DFT results

1. AlRu (space group Pm-3m), Ti on the Ru site: PBEsol + defect scattering theory (remark: not checked against measurements; may not be converged with the cell's size) residual resistivity increase per at.% of defects, dilute limit 7.78 μΩ cm per at.%
2. Langmuir–Hinshelwood step H2* + Br* → HBr* + H* on Si-terminated tetragonal MoSi2(112): rev-vdW-DF2 transition-state H–H bond length for the bond being broken 1.03 angstrom, length of the forming H-Br bond in the transition state 1.70 angstrom, abs(ν_imag) at the TS, rigid slab 352 1/cm, Q_ads^TS (Bader, net) -0.57 e, zero-point vibrational energy correction to the forward reaction barrier -0.01 eV
3. amorphous Si3N4 with surface densities of 4.3 NH2 and 4.3 NH per nm², HfCl4 adsorbed on a full inhibitor layer of 2,2,6,6-tetramethyl-3,5-heptanedione (enol) (bound by Hthd + NH2* → C11H19O2* + NH3; 1.7 per nm²), lateral cell area 1.16 nm², under 10 Pa of gas: transition-state theory on r²SCAN+rVV10 (remark: not checked against measurements; one patch of a glass that a learned potential made; the slab has a lower form; with estimated vibrations) log10 of the equilibrium fractional coverage by the intact molecule at 250 °C, ignoring reactions -9.5
4. Si, Mn interstitial, charge +1, spin 2, about C3v symmetry, nucleus: Si with 4 Si at 2.35 to 2.36 Å, 4.75 Å from the atom with the most spin: DFT-HSE06 spin density integrated over the atom's Voronoi cell 0.006 electrons, s contribution to the site's PAW-sphere spin magnetisation -0.001 electrons, p-orbital spin population in the atom's PAW sphere 0.001 electrons, d-projected spin magnetization within the atom's PAW sphere 0.001 electrons
5. gaseous NH2OH⁺, doublet, cation of: hydroxylamine: ωB97X-D3(BJ) Hirshfeld charge of the OH group 0.35 e, Hirshfeld charge of the NH2 group 0.65 e, Hirshfeld Nα − Nβ for the OH group 0.37, Hirshfeld Nα − Nβ for the NH2 group 0.63
6. monoclinic ZrO2 (space group P21/c), C interstitial, charge -1, spin 1/2, about C1 symmetry, nucleus: O with 3 Zr at 2.06 to 2.10 Å, 3.58 Å from the atom with the most spin: r²SCAN on HSE06 geometries (remark: this charge is never the stable one; in a test radical the isotropic part was over 25% off the all-electron value) isotropic ¹⁷O hyperfine constant A_iso -5.88 MHz, electron–nuclear dipolar coupling constant T for ¹⁷O (A∥ = A_iso + 2T) -3.10 MHz
7. diamond-cubic Ge (Fd-3m) with 3.12% of its atoms replaced by As (1.4×10²¹ cm⁻³), neutral dopants on a regular lattice, r2SCAN cell of the dopant-free crystal, SOC off, L valley used for the CBM: DFT-r2SCAN (remark: not checked against measurements) ΔE of the lowest split CBM level (doped minus undoped) -0.397 eV, spectral weight of the lowest level of the split conduction band edge 23 %, ΔEC on doping, 2nd-lowest sublevel of the split edge -0.063 eV, Bloch spectral weight of the next-to-lowest level of the split CB edge 74 %
8. clean Cu(111), bis(ethylcyclopentadienyl)ruthenium adsorbed on a full inhibitor layer of acetylacetone (enol) (bound by Hacac → C5H7O2* + ½ H2; 2.7 per nm²), lateral cell area 1.48 nm², under 10 Pa of gas: transition-state theory on r²SCAN+rVV10 (remark: not checked against measurements; with estimated vibrations) log10 of the equilibrium fractional coverage by the intact molecule at 250 °C, ignoring reactions -8.4
9. H-transfer step from adsorbed CH3C(CH)O to the Ru(10-15) surface, CH3C(CH)O* → CH3C(C)O* + H*: harmonic transition-state theory on rev-vdW-DF2 (remark: this method missed its lab check on barriers) log10(kf/s⁻¹) at 200 °C 13.0, log10(kf/s⁻¹) at 300 °C 13.1, log10(kf/s⁻¹) at 400 °C 13.1, log10(k_rev/s⁻¹) at 300 °C, per site at unit coverages 4.7
10. Al-substituted rutile TiO2 (16-f.u. supercell, 2 Al_Ti, 1 oxygen vacancy), film orientation: (110), biaxial strain: +2%, space group: Cm, configuration: lowest in energy found: r²SCAN+rVV10 (remark: not checked against measurements; the rutile cell can't hold a distortion that may lower it; for one orientation of the dopants) calculated Eg 2.3 eV
11. gaseous Mo(CO)5(PH3), name: pentacarbonyl(phosphine)molybdenum: PBE0-D3(BJ)//ωB97X-D3(BJ) (remark: not checked against measurements; the ion is at best metastable) adiabatic electron affinity 0.64 eV, vertical detachment energy of the anion 0.74 eV
12. W, interstitial B (B_i) diffusion, path: the lowest for long-range travel: DFT-r2SCAN (remark: the same calculation in PBEsol missed its lab check) lowest principal component of the activation elastic dipole tensor, transition state minus the orientation average of the ground state (positive if the crystal expands) -12.1 eV, middle eigenvalue of ΔP = P_saddle − ⟨P_ground state⟩, with ⟨ ⟩ the average over orientations (positive for lattice expansion) 8.8 eV, highest principal value of the activation elastic dipole tensor (saddle point minus orientation-averaged ground state, positive for expansion) 8.8 eV
13. SiMe3(NMe2) adsorbed on bare wurtzite ZnO(10-10), undissociated, 0.75 molecules/nm²: HSE06-D3//r²SCAN+rVV10 (remark: not checked against measurements) Ead (negative values indicate attraction to the surface) -1.63 eV
14. Si0.5Ge0.5(100)-2×1 with one H saturating the dangling bond of each dimer atom, etch step (*GeH)(*Si)2Si(OH) + H2O(g) → (*Si)2Si(OH)2 + *GeH2 (H2O breaking the Si-Ge dimer bond), scission of the 2.47 Å bond at the Si center initially coordinated by one O (1.66 Å), two Si (2.35, 2.36 Å) and one Ge (2.47 Å), 1.22 nm² cell: transition-state theory on rev-vdW-DF2//r²SCAN+rVV10 (remark: r2SCAN+rVV10 missed its lab check on barriers; one random arrangement of the alloy) log10 of the reaction rate per free site in s⁻¹ from the gas phase at 1 Torr and 25 °C -9.8, log10 of the reaction rate per free site in s⁻¹ from the gas phase at 1 Torr and 250 °C -4.7, log10 of the reaction rate per free site in s⁻¹ from the gas phase at 1 Torr and 600 °C -1.9, log10 k (k in s⁻¹, reaction from the adsorbed state, 25 °C) -6.1, log10 k (k in s⁻¹, reaction from the adsorbed state, 250 °C) 1.4, log10 k (k in s⁻¹, reaction from the adsorbed state, 600 °C) 5.4
15. the aqueous cleavage of the Si-O bond of Si(OH)-O at a corner of the cube Si8O12, whose other corners bear H (a cluster model of SiO2) by HF2⁻, 3 further explicit waters, etchant at 1 mol/L, associative path: LC-ωPBE-D3(BJ)/SMD//B3LYP-D4 (remark: this method missed its lab check; in ωB97M-V/SMD it lies below a neighboring minimum, so is no barrier from that side) free energy of the Si–F bond-forming transition state TS1 relative to the isolated reactants at 25 °C 18.4 kJ/mol
16. the reaction AlF3* → AlF2* + F* on Al/Rh-terminated RhAl(110): rev-vdW-DF2 (remark: this method missed its lab check) intrinsic activation energy of the surface step, from the adsorbed reactant 0.66 eV, transition-state energy referenced to the vapor-phase reactant -1.36 eV
17. Cl⁻ + Hf channel in DEA to gaseous HfCl: B2GP-PLYP-D3(BJ)//ωB97X-D3(BJ) (remark: not checked against measurements; spin-contaminated; an atom's spin-orbit lowering may be too small) thermodynamic threshold (T = 0 K) 1.57 eV
18. scandium and niobium co-doped ZrO2, antipolar orthorhombic phase (Pbca), at 6.25% and 6.25% of cation sites, respectively, unstressed, disorder represented by a single Zr28Sc2Nb2O64 quasirandom cell: HSE06 on r²SCAN+rVV10 geometries (remark: not checked against measurements) highest occupied state relative to that of the ferroelectric Pca2_1 phase (anion alignment) -0.13 eV, conduction-band-minimum shift from the polar Pca21 phase's value, anion-aligned -0.11 eV
19. TiB2 (space group P6/mmm), interstitial O (O_i) diffusion, fast-diffusion direction, which lies in the (001) plane, H2O/H2 atmosphere at 1 bar per gas, dilute-limit model excluding compound formation: PBEsol + harmonic transition-state theory on rescaled r²SCAN geometries and vibrations (remark: not checked against measurements) log10 permeability in atoms/(m·s) at 100 °C -55.8, log10 permeability in atoms/(m·s) at 400 °C -22.1, log10 permeability in atoms/(m·s) at 800 °C -6.3
20. gaseous AlH(SiH3), name: hydrido(silyl)aluminium: ωB97X-D3(BJ) vibrational zero-point energy 0.807 eV, lowest harmonic vibrational wavenumber 40 1/cm, highest normal-mode frequency (harmonic) 2234 1/cm
21. gas-phase dissociative ionization e⁻ + MgCp(SH) → Mg(SH) + Cp⁺ + 2 e⁻: r²SCAN-D4//ωB97X-D3(BJ) (remark: not checked against measurements) thermodynamic threshold (T = 0 K) 11.63 eV
22. an adlayer of Cp on Si-terminated CoSi2(111), 1.49 nm² cell: RPBE//rev-vdW-DF2 (remark: not checked against measurements; the thin slab's top layer has slid) adsorbate formation energy averaged over the layer, 3.4 nm⁻², with chemical potentials set by CH4(g) and H2(g) 7.17 eV
23. clean Pt(111), reaction Ru(tmm)(CO)3 → Ru(tmm)(CO)2* + CO* (Ru(tmm)(CO)3 = tricarbonyl(trimethylenemethane)ruthenium) at a full inhibitor layer of butanethiol (bound by BuSH → C4H9S* + ½ H2; 5.4 per nm²), less one molecule per cell,, in-plane cell area 1.67 nm²: optB88-vdW//r²SCAN+rVV10 (remark: not checked against measurements) E(adsorbed products) − E(separated reactants) -0.36 eV
24. magnesium- and titanium-codoped wurtzite GaN, with 4.17% and 4.17% of cation sites occupied, respectively, unstressed, disorder represented by a single Ga44Mg2Ti2N48 quasirandom cell: r²SCAN+rVV10 (remark: not checked against measurements) piezoelectrically stiffened longitudinal sound velocity along the c axis 8.06 km/s
25. bare Mo(110) versus amorphous TiO2 with 4.1 OH per nm², initial uptake of MoO2Cl2 after the inhibitor butylphosphonic acid (100 Pa; a full layer wherever it stays), precursor at 10 Pa: transition-state theory on r²SCAN+rVV10 (no better than guessing on published processes) (remark: this method missed its lab check on sticking probabilities; first steps on ideal surfaces, not a film's selectivity; one patch of a glass that a learned potential made; this approach missed its lab check on selectivity) log10 of the relative uptake rate on Mo(110) versus TiO2 at 250 °C -17.5
26. Si27C18O45H54 model of porous organosilicate glass (SiCOH) with two methyls for every three silicon atoms, one CH4 molecule: rev-vdW-DF2 on r²SCAN+rVV10 geometries (remark: not checked against measurements; the glass is a bond-switching model) median lowest-site insertion energy E_ins (5 cells, free-gas reference, negative = bound) -0.25 eV
27. amorphous TiO2 surface bearing 4.1 OH groups per nm², reaction O-H* + Ru(tmm)(CO)3 → O-Ru(CO)3(tmm·H)* (Ru(tmm)(CO)3 = tricarbonyl(trimethylenemethane)ruthenium) at a full inhibitor layer of ethanol (bound by EtOH + OH* → C2H5O* + H2O; 4.1 per nm²), less one molecule per cell,, in-plane cell area 1.46 nm²: r²SCAN+rVV10 (remark: one patch of a glass that a learned potential made) H–C distance of the forming or breaking bond in the activated complex 1.49 angstrom, Ru–O distance of the forming or breaking bond in the activated complex 2.23 angstrom, O–H distance of the forming or breaking bond in the activated complex 1.16 angstrom, Ru–C distance of the forming or breaking bond in the activated complex 3.62 angstrom
28. the gas-phase dissociative electron attachment e⁻ + BHMe → BH + CH3⁻: r²SCAN-D4//ωB97X-D3(BJ) (remark: not checked against measurements) thermodynamic threshold (T = 0 K) 4.04 eV
29. CsCl-type OsHf: PBEsol + Boltzmann transport with electron-phonon scattering (remark: the same calculation in r2SCAN missed its lab check) phonon-limited electrical resistivity at 295 K 3.66 μΩ-cm, electron mean free path λ at 295 K, from the ρλ product and the phonon-limited resistivity 60.5 nm
30. a-InGaZnO4 containing one V_O (cooling rate = 3 K/ps), 168-atom model no. 6: HISS + transition-state theory with r²SCAN prefactors (remark: a learned potential made the glass; not checked against measurements) log10(D [cm²/s]) (q = +2, T = 100 °C) -24.0, log10(D [cm²/s]) (q = +2, T = 200 °C) -19.3, log10(D [cm²/s]) (q = +2, T = 300 °C) -16.2, log10(D [cm²/s]) (q = +2, T = 400 °C) -14.1
31. Cu at an Zr site in a-Zr61Ni39, averaged over the different sites: RPBE on r²SCAN geometries (remark: not checked against measurements; a learned potential made the glass; only 2 sites gave a value) energy of substitution with Cu and Zr chemical potentials taken from the bulk elements 0.65 eV
32. reaction Al(N(CH3)2)(EtCp)* → Al(EtCp)* + N(CH3)2* on Al/Co-terminated CoAl(110): harmonic transition-state theory on optB88-vdW//rev-vdW-DF2 (remark: the same calculation in rev-vdW-DF2 missed its lab check on barriers) log10(kf/s⁻¹) at 200 °C 5.2, log10(kf/s⁻¹) at 300 °C 6.6, log10(kf/s⁻¹) at 400 °C 7.7, log10(k_rev/s⁻¹) at 300 °C, per site at unit coverages 6.8